First-principles data

## Ruddlesden-Popper Sr3Sn2O7, stress-free, space group Cmc21, the ideal Ruddlesden-Popper cell's axes a ≤ b, single domain at 0 K and fixed strain
PBEsol results
remark: not checked against measurements
lowest principal value of the static dielectric constant κ: 13.2
intermediate principal component of the diagonalized static dielectric tensor: 15.5
static dielectric constant ε_s (largest principal component): 20.0

## Ba-doped SrTiO3 perovskite (3 Ba replacing Sr per 4 f.u.), lowest arrangement found, (110) film clamped to the lattice of SrRuO3, space group Pmm2, pseudocubic axes a ≤ b, single domain at 0 K and fixed strain
LDA results
remark: the same calculation in r2SCAN+rVV10 missed its lab check; for one orientation of the dopants; the cell is polar, so this may be a frozen ferroelectric's response; omits the quantum motion that keeps real SrTiO3 non-polar
lowest principal value of the static dielectric constant κ: 89.5
intermediate principal component of the diagonalized static dielectric tensor: 111
static dielectric constant ε_s (largest principal component): 163

## TiO2 in the rutile structure with Zr occupying 1 of the Ti sites in 8 formula units, single-domain (101) layer strained to match MoO2 in plane, P1 symmetry, axes labeled as in ideal rutile, cell shape and volume fixed, T = 0 K
r2SCAN+rVV10 with PBEsol's Born charges and ε∞ results
remark: this method missed its lab check; for one orientation of the dopants; the cell is polar, so this may be a frozen ferroelectric's response; undoped rutile TiO2 comes out much too soft
lowest principal value of the static dielectric constant κ: 89.3
intermediate principal component of the diagonalized static dielectric tensor: 161
static dielectric constant ε_s (largest principal component): 202

## periodic (110) heterostructure of alternating SrTiO3 and BaTiO3 perovskite layers, 2 and 2 cation planes in turn, stress-free, space group Pc, pseudocubic axes a ≤ b, single domain at 0 K and fixed strain
LDA results
remark: the same calculation in r2SCAN+rVV10 missed its lab check; the cell is polar, so this may be a frozen ferroelectric's response; omits the quantum motion that keeps real SrTiO3 non-polar
lowest principal value of the static dielectric constant κ: 123
intermediate principal component of the diagonalized static dielectric tensor: 203
static dielectric constant ε_s (largest principal component): 443

## CaHfO3 in its perovskite form, film with 0% equibiaxial strain in the (110) plane, P-1 symmetry, axes a_pc ≤ b_pc, monodomain, cell fully clamped, 0 K
LDA results
remark: not checked against measurements
lowest principal value of the static dielectric constant κ: 23.3
intermediate principal component of the diagonalized static dielectric tensor: 25.1
static dielectric constant ε_s (largest principal component): 43.6

## rutile-structured TiO2 with 4 aluminum substituted for titanium and 2 missing oxygen atoms per 8 formula units, lowest-energy configuration found, relaxed to zero stress, space group P1, ideal rutile axes with a ≤ b, single domain at 0 K and constant strain
r2SCAN+rVV10 with PBEsol's Born charges and ε∞ results
remark: this method missed its lab check; the rutile cell is probably only metastable; undoped rutile TiO2 comes out much too soft
lowest principal value of the static dielectric constant κ: 17.7
intermediate principal component of the diagonalized static dielectric tensor: 20.5
static dielectric constant ε_s (largest principal component): 31.6

## RP-phase Ca4Zr3O10, stress-free, space group P21/c, the ideal Ruddlesden-Popper cell's axes a ≤ b, single domain at 0 K and fixed strain
PBEsol results
remark: the Ruddlesden-Popper cell can't hold tilts that may lower it
lowest principal value of the static dielectric constant κ: 23.6
intermediate principal component of the diagonalized static dielectric tensor: 28.6
static dielectric constant ε_s (largest principal component): 29.2

## perovskite SrTiO3 with 1 Sr replaced by La and 1 Ti by Al in a supercell of 4 formula units, lowest arrangement found, (110) film clamped to the lattice of SrRuO3, space group P1, pseudocubic axes a ≤ b, single domain at 0 K and fixed strain
LDA results
remark: the same calculation in r2SCAN+rVV10 missed its lab check; functionals disagree on how polar it is; for one orientation of the dopants; the cell is polar, so this may be a frozen ferroelectric's response; omits the quantum motion that keeps real SrTiO3 non-polar
lowest principal value of the static dielectric constant κ: 61.2
intermediate principal component of the diagonalized static dielectric tensor: 93.4
static dielectric constant ε_s (largest principal component): 194

## perovskite CaTiO3 with 1 Al for Ti and 1 Ta for Ti in 8 formula units, lowest arrangement found, stress-free, space group P-1, pseudocubic axes a ≤ b ≤ c, single domain at 0 K and fixed strain
PBEsol results
remark: the same calculation in r2SCAN+rVV10 missed its lab check; a very soft mode makes the permittivity uncertain along one axis; functionals disagree over twofold along one direction; r2SCAN+rVV10 overestimates undoped CaTiO3's permittivity
lowest principal value of the static dielectric constant κ: 163
intermediate principal component of the diagonalized static dielectric tensor: 313
static dielectric constant ε_s (largest principal component): 379

## rutile cell of 8 TiO2 formula units with 2 Ti replaced with Sc and 1 O atom removed, (101) film commensurately strained to a IrO2 substrate, minimum-energy configuration among those examined, P1, ideal rutile crystal axes, single domain, 0 K, all strains held constant
r2SCAN+rVV10 with PBEsol's Born charges and ε∞ results
remark: this method missed its lab check; undoped rutile TiO2 comes out much too soft
lowest principal value of the static dielectric constant κ: 22.2
intermediate principal component of the diagonalized static dielectric tensor: 38.9
static dielectric constant ε_s (largest principal component): 49.5

## Ruddlesden-Popper Sr3Ti2O7, (001) film at +0.5% biaxial strain, space group I4/mmm, the ideal Ruddlesden-Popper cell's axes a ≤ b, single domain at 0 K and fixed strain
r2SCAN+rVV10 with PBEsol's Born charges and ε∞ results
remark: this method missed its lab check
lowest principal value of the static dielectric constant κ: 26.8
intermediate principal component of the diagonalized static dielectric tensor: 230
static dielectric constant ε_s (largest principal component): 237

## rutile cell of 12 TiO2 formula units with 1 Ti replaced with Ba and 1 O atom removed, lowest-energy configuration found, relaxed to zero stress, space group P1, ideal rutile axes with a ≤ b, single domain at 0 K and constant strain
LDA results
remark: the same calculation in r2SCAN+rVV10 missed its lab check; the rutile cell is probably only metastable; the rutile cell is partly reconstructed; the rutile cell can't hold a distortion that may lower it; the cell is polar, so this may be a frozen ferroelectric's response; undoped rutile TiO2 comes out much too soft
lowest principal value of the static dielectric constant κ: 55.8
intermediate principal component of the diagonalized static dielectric tensor: 64.3
static dielectric constant ε_s (largest principal component): 122

## Hf-doped SrTiO3 perovskite (1 Hf replacing Ti per 4 f.u.), (111) film at -2% biaxial strain, space group P1, pseudocubic axes a ≤ b ≤ c, single domain at 0 K and fixed strain
PBEsol results
remark: the same calculation in r2SCAN+rVV10 missed its lab check; a very soft mode makes the permittivity uncertain normal to the film; for one orientation of the dopants; the cell is polar, so this may be a frozen ferroelectric's response; omits the quantum motion that keeps real SrTiO3 non-polar
lowest principal value of the static dielectric constant κ: 58.0
intermediate principal component of the diagonalized static dielectric tensor: 228
static dielectric constant ε_s (largest principal component): 570

## Zr-doped SrTiO3 perovskite (1 Zr replacing Ti per 4 f.u.), 0% biaxially strained (001) layer, P1 symmetry, pseudocubic setting with a ≤ b, single domain, fixed cell at 0 K
r2SCAN+rVV10 with PBEsol's Born charges and ε∞ results
remark: this method missed its lab check; for one orientation of the dopants; the cell is polar, so this may be a frozen ferroelectric's response; omits the quantum motion that keeps real SrTiO3 non-polar
lowest principal value of the static dielectric constant κ: 49.4
intermediate principal component of the diagonalized static dielectric tensor: 80.1
static dielectric constant ε_s (largest principal component): 104

## rutile TiO2 with 2 Al for Ti and 1 O vacancy in 16 formula units, lowest arrangement found, (110) film strained 50% of the way to the lattice of IrO2, space group Cm, the ideal rutile cell's axes a ≤ b, single domain at 0 K and fixed strain
r2SCAN+rVV10 with PBEsol's Born charges and ε∞ results
remark: this method missed its lab check; the rutile cell can't hold a distortion that may lower it; for one orientation of the dopants; the cell is polar, so this may be a frozen ferroelectric's response; undoped rutile TiO2 comes out much too soft
lowest principal value of the static dielectric constant κ: 70.2
intermediate principal component of the diagonalized static dielectric tensor: 73.4
static dielectric constant ε_s (largest principal component): 93.7

## (In, Ta) co-doped SrTiO3 perovskite (1 In and 1 Ta on Ti sites per 8 f.u.), lowest-energy configuration found, relaxed at zero stress, space group Cm, pseudocubic axes a ≤ b ≤ c, single domain, clamped, 0 K
LDA results
remark: the same calculation in r2SCAN+rVV10 missed its lab check; a very soft mode makes the permittivity uncertain along one axis; functionals give different space groups; the cell is polar, so this may be a frozen ferroelectric's response; omits the quantum motion that keeps real SrTiO3 non-polar
lowest principal value of the static dielectric constant κ: 77.3
intermediate principal component of the diagonalized static dielectric tensor: 232
static dielectric constant ε_s (largest principal component): 890

## TiO2 in the rutile structure with Hf occupying 1 of the Ti sites in 8 formula units, single-domain (101) layer strained to match SnO2 in plane, P1 symmetry, axes labeled as in ideal rutile, cell shape and volume fixed, T = 0 K
r2SCAN+rVV10 with PBEsol's Born charges and ε∞ results
remark: this method missed its lab check; for one orientation of the dopants; the cell is polar, so this may be a frozen ferroelectric's response; undoped rutile TiO2 comes out much too soft
lowest principal value of the static dielectric constant κ: 80.9
intermediate principal component of the diagonalized static dielectric tensor: 116
static dielectric constant ε_s (largest principal component): 185

## TiO2:Ca,Ta (rutile, 1 Ca_Ti + 2 Ta_Ti in 8 f.u.), single-domain Cm phase, lowest-energy configuration sampled, clamped at its stress-free lattice, 0 K, parent rutile axes ordered a ≤ b
LDA results
remark: the same calculation in r2SCAN+rVV10 missed its lab check; the cell is polar, so this may be a frozen ferroelectric's response; undoped rutile TiO2 comes out much too soft
lowest principal value of the static dielectric constant κ: 63.9
intermediate principal component of the diagonalized static dielectric tensor: 92.2
static dielectric constant ε_s (largest principal component): 97.1

## rocksalt MgO/BeO (110) superlattice, 4 and 2 cation planes in turn, stress-free, space group P21, pseudocubic axes a ≤ b, single domain at 0 K and fixed strain
r2SCAN+rVV10 with PBEsol's Born charges and ε∞ results
remark: not checked against measurements; r2SCAN+rVV10 misses the rise in permittivity seen in real (Be,Mg)O films
lowest principal value of the static dielectric constant κ: 7.20
intermediate principal component of the diagonalized static dielectric tensor: 10.2
static dielectric constant ε_s (largest principal component): 11.1

## SrTiO3 in its perovskite form, (110) film clamped to the lattice of SrNbO3, space group Cc, pseudocubic axes a ≤ b, single domain at 0 K and fixed strain
PBEsol results
remark: the same calculation in r2SCAN+rVV10 missed its lab check; the cell is polar, so this may be a frozen ferroelectric's response; omits the quantum motion that keeps real SrTiO3 non-polar
lowest principal value of the static dielectric constant κ: 44.1
intermediate principal component of the diagonalized static dielectric tensor: 72.7
static dielectric constant ε_s (largest principal component): 104

## Ca-doped SrTiO3 perovskite (1 Ca replacing Sr per 8 f.u.), stress-free, space group P1, pseudocubic axes a ≤ b ≤ c, single domain at 0 K and fixed strain
PBEsol results
remark: the same calculation in r2SCAN+rVV10 missed its lab check; a very soft mode makes the permittivity uncertain along one axis; functionals disagree on whether it's polar; the cell is polar, so this may be a frozen ferroelectric's response; omits the quantum motion that keeps real SrTiO3 non-polar
lowest principal value of the static dielectric constant κ: 150
intermediate principal component of the diagonalized static dielectric tensor: 308
static dielectric constant ε_s (largest principal component): 800

## rutile cell of 8 TiO2 formula units with 2 Ti replaced with Al and 1 O atom removed, (101) film commensurately strained to a RuO2 substrate, minimum-energy configuration among those examined, P1, ideal rutile crystal axes, single domain, 0 K, all strains held constant
PBEsol results
remark: the same calculation in r2SCAN+rVV10 missed its lab check; undoped rutile TiO2 comes out much too soft
lowest principal value of the static dielectric constant κ: 28.8
intermediate principal component of the diagonalized static dielectric tensor: 31.0
static dielectric constant ε_s (largest principal component): 76.7

## TiO2:Be,Ta (rutile, 1 Be_Ti + 2 Ta_Ti in 8 f.u.), single-domain Cm phase, lowest-energy configuration sampled, clamped at its stress-free lattice, 0 K, parent rutile axes ordered a ≤ b
PBEsol results
remark: the same calculation in r2SCAN+rVV10 missed its lab check; the rutile cell is partly reconstructed; the cell is polar, so this may be a frozen ferroelectric's response; undoped rutile TiO2 comes out much too soft
lowest principal value of the static dielectric constant κ: 51.9
intermediate principal component of the diagonalized static dielectric tensor: 59.0
static dielectric constant ε_s (largest principal component): 103

## perovskite BaZrO3, (110) film at -2% biaxial strain, space group Imma, pseudocubic axes a ≤ b, single domain at 0 K and fixed strain
r2SCAN+rVV10 with PBEsol's Born charges and ε∞ results
remark: not checked against measurements
lowest principal value of the static dielectric constant κ: 32.6
intermediate principal component of the diagonalized static dielectric tensor: 42.0
static dielectric constant ε_s (largest principal component): 43.3